r2SCAN predicts that BaPr2CoS5 in I4/mcm (at 300 K) has a size of cubic forces relative to harmonic forces in per cent for classical thermal motion of 18, a Γ_4ph as a percentage of Γ_total for heat-carrying phonons of 9 and a percentage of lattice thermal conductivity from wave-like tunnelling of 16.
r2SCAN gives SrGeTeO6 in P312 (at 600 K) a size of cubic forces relative to harmonic forces in per cent for classical thermal motion of 18, a Γ_4ph as a percentage of Γ_total for heat-carrying phonons of 9 and a percentage of lattice thermal conductivity from wave-like tunnelling of 7.
r2SCAN predicts that InRh5S8 in F-43m (at 600 K) has a size of cubic forces relative to harmonic forces in per cent for classical thermal motion of 24, a Γ_4ph as a percentage of Γ_total for heat-carrying phonons of 5 and a percentage of lattice thermal conductivity from wave-like tunnelling of 12.
r²SCAN+rVV10 gives tetragonal Cd3BeTe4 in I-42m (at 300 K) a size of cubic forces relative to harmonic forces in per cent for classical thermal motion of 22, a Γ_4ph as a percentage of Γ_total for heat-carrying phonons of 21 and a percentage of lattice thermal conductivity from wave-like tunnelling of 2.
r²SCAN+rVV10 predicts that trigonal Ba2SrBi2 in P-3m1 (at 600 K) has a size of cubic forces relative to harmonic forces in per cent for classical thermal motion of 29, a Γ_4ph as a percentage of Γ_total for heat-carrying phonons of 17 and a percentage of lattice thermal conductivity from wave-like tunnelling of 20.
r²SCAN+rVV10 predicts that hexagonal Ba5Bi3 in P6_3/mcm (at 300 K) has a size of cubic forces relative to harmonic forces in per cent for classical thermal motion of 19, a Γ_4ph as a percentage of Γ_total for heat-carrying phonons of 23 and a percentage of lattice thermal conductivity from wave-like tunnelling of 23.
r²SCAN+rVV10 gives monoclinic In3AsS3 in Cm (at 600 K) a size of cubic forces relative to harmonic forces in per cent for classical thermal motion of 27, a Γ_4ph as a percentage of Γ_total for heat-carrying phonons of 48 and a percentage of lattice thermal conductivity from wave-like tunnelling of 13.
r2SCAN gives Ca2RhZrO6 in P21/c (at 600 K) a size of cubic forces relative to harmonic forces in per cent for classical thermal motion of 22, a Γ_4ph as a percentage of Γ_total for heat-carrying phonons of 13 and a percentage of lattice thermal conductivity from wave-like tunnelling of 22.
r²SCAN+U predicts that trigonal Ni2PdF6 in P-31m (at 600 K) has a size of cubic forces relative to harmonic forces in per cent for classical thermal motion of 29, a Γ_4ph as a percentage of Γ_total for heat-carrying phonons of 12 and a percentage of lattice thermal conductivity from wave-like tunnelling of 8.
r²SCAN+rVV10 gives rhombohedral TlDyS2 in R-3m (at 300 K) a size of cubic forces relative to harmonic forces in per cent for classical thermal motion of 20, a Γ_4ph as a percentage of Γ_total for heat-carrying phonons of 20 and a percentage of lattice thermal conductivity from wave-like tunnelling of 4.
r2SCAN predicts that cubic BaLa2O4 in Fd-3m (at 600 K) has a size of cubic forces relative to harmonic forces in per cent for classical thermal motion of 23, a Γ_4ph as a percentage of Γ_total for heat-carrying phonons of 8 and a percentage of lattice thermal conductivity from wave-like tunnelling of 13.
r2SCAN predicts that rhombohedral MgSc2SnO6 in R3 (at 300 K) has a size of cubic forces relative to harmonic forces in per cent for classical thermal motion of 15, a Γ_4ph as a percentage of Γ_total for heat-carrying phonons of 3 and a percentage of lattice thermal conductivity from wave-like tunnelling of 3.
r²SCAN+rVV10 predicts that orthorhombic Ca2SnTe3 in Immm (at 300 K) has a size of cubic forces relative to harmonic forces in per cent for classical thermal motion of 23, a Γ_4ph as a percentage of Γ_total for heat-carrying phonons of 24 and a percentage of lattice thermal conductivity from wave-like tunnelling of 8.
r²SCAN+rVV10 gives orthorhombic Ba2ZnSe3 in Pnma (at 600 K) a size of cubic forces relative to harmonic forces in per cent for classical thermal motion of 29, a Γ_4ph as a percentage of Γ_total for heat-carrying phonons of 11 and a percentage of lattice thermal conductivity from wave-like tunnelling of 23.
r²SCAN+rVV10 gives orthorhombic Sr2ZnP2 in Cmc2_1 (at 300 K) a size of cubic forces relative to harmonic forces in per cent for classical thermal motion of 17, a Γ_4ph as a percentage of Γ_total for heat-carrying phonons of 20 and a percentage of lattice thermal conductivity from wave-like tunnelling of 12.
r²SCAN+U gives tetragonal Sr3Fe2O4Cl2 in I4/mmm (at 600 K) a size of cubic forces relative to harmonic forces in per cent for classical thermal motion of 23, a Γ_4ph as a percentage of Γ_total for heat-carrying phonons of 15 and a percentage of lattice thermal conductivity from wave-like tunnelling of 22.
r2SCAN gives trigonal GeSi7O16 in P3_121 (at 300 K) a size of cubic forces relative to harmonic forces in per cent for classical thermal motion of 13 and a Γ_4ph as a percentage of Γ_total for heat-carrying phonons of 36.
r²SCAN+U gives trigonal SrMnSbO6 in P312 (at 300 K) a size of cubic forces relative to harmonic forces in per cent for classical thermal motion of 19, a Γ_4ph as a percentage of Γ_total for heat-carrying phonons of 5 and a percentage of lattice thermal conductivity from wave-like tunnelling of 6.
r2SCAN gives tetragonal Nd2O2Te in I4/mmm (at 300 K) a size of cubic forces relative to harmonic forces in per cent for classical thermal motion of 15, a Γ_4ph as a percentage of Γ_total for heat-carrying phonons of 14 and a percentage of lattice thermal conductivity from wave-like tunnelling of 2.
r2SCAN gives YMoB4 in Pbam (at 600 K) a size of cubic forces relative to harmonic forces in per cent for classical thermal motion of 16, a Γ_4ph as a percentage of Γ_total for heat-carrying phonons of 3 and a percentage of lattice thermal conductivity from wave-like tunnelling of 3.
r2SCAN gives rhombohedral CaSnN2 in R-3m (at 600 K) a size of cubic forces relative to harmonic forces in per cent for classical thermal motion of 20, a Γ_4ph as a percentage of Γ_total for heat-carrying phonons of 8 and a percentage of lattice thermal conductivity from wave-like tunnelling of 4.
r²SCAN+rVV10 predicts that rhombohedral K4CdCl6 in R-3c (at 300 K) has a size of cubic forces relative to harmonic forces in per cent for classical thermal motion of 30, a Γ_4ph as a percentage of Γ_total for heat-carrying phonons of 11 and a percentage of lattice thermal conductivity from wave-like tunnelling of 39.
r²SCAN+rVV10 gives tetragonal Zn2TeSe in P-4m2 (at 300 K) a size of cubic forces relative to harmonic forces in per cent for classical thermal motion of 21, a Γ_4ph as a percentage of Γ_total for heat-carrying phonons of 17 and a percentage of lattice thermal conductivity from wave-like tunnelling of 0.00.
r2SCAN predicts that weberite-type Nd3NbO7 in Pnma (at 600 K) has a size of cubic forces relative to harmonic forces in per cent for classical thermal motion of 21, a Γ_4ph as a percentage of Γ_total for heat-carrying phonons of 19 and a percentage of lattice thermal conductivity from wave-like tunnelling of 48.
r2SCAN gives orthorhombic YWB4 in Pbam (at 300 K) a size of cubic forces relative to harmonic forces in per cent for classical thermal motion of 11, a Γ_4ph as a percentage of Γ_total for heat-carrying phonons of 1 and a percentage of lattice thermal conductivity from wave-like tunnelling of 1.
r2SCAN gives orthorhombic YNiSi in Pnma (at 300 K) a size of cubic forces relative to harmonic forces in per cent for classical thermal motion of 17, a Γ_4ph as a percentage of Γ_total for heat-carrying phonons of 9 and a percentage of lattice thermal conductivity from wave-like tunnelling of 4.
r²SCAN+U predicts that orthorhombic DyCoO3 in Pnma (at 600 K) has a size of cubic forces relative to harmonic forces in per cent for classical thermal motion of 20, a Γ_4ph as a percentage of Γ_total for heat-carrying phonons of 9 and a percentage of lattice thermal conductivity from wave-like tunnelling of 11.
r²SCAN+rVV10 predicts that monoclinic PdSiS3 in C2/m (at 600 K) has a size of cubic forces relative to harmonic forces in per cent for classical thermal motion of 22, a Γ_4ph as a percentage of Γ_total for heat-carrying phonons of 19 and a percentage of lattice thermal conductivity from wave-like tunnelling of 2.
r2SCAN gives triclinic BaBiO(AsO4) in P-1 (at 300 K) a size of cubic forces relative to harmonic forces in per cent for classical thermal motion of 15, a Γ_4ph as a percentage of Γ_total for heat-carrying phonons of 11 and a percentage of lattice thermal conductivity from wave-like tunnelling of 9.
r²SCAN+rVV10 predicts that hexagonal W7MoSe16 in P-6m2 (at 300 K) has a size of cubic forces relative to harmonic forces in per cent for classical thermal motion of 12 and a Γ_4ph as a percentage of Γ_total for heat-carrying phonons of 2.
r2SCAN predicts that tetragonal BaPdF4 in I4/mcm (at 300 K) has a size of cubic forces relative to harmonic forces in per cent for classical thermal motion of 22, a Γ_4ph as a percentage of Γ_total for heat-carrying phonons of 21 and a percentage of lattice thermal conductivity from wave-like tunnelling of 10.
r2SCAN predicts that tetragonal AgCuVO4 in I-4 (at 300 K) has a size of cubic forces relative to harmonic forces in per cent for classical thermal motion of 18, a Γ_4ph as a percentage of Γ_total for heat-carrying phonons of 21 and a percentage of lattice thermal conductivity from wave-like tunnelling of 13.